When Zr<sub>2</sub>As [I4/mmm] (uniaxially strained by -1% along [001]) is calculated with r2SCAN, the average Poisson strain is 0.255 %.